Simulation summary

Task: estimate the DFT (PBEsol) result for Sc2GeSiO7 (space group #8) (remark: doubtful).
Answer: orientationally averaged effective hole mass (harmonic average) 2.940 m_e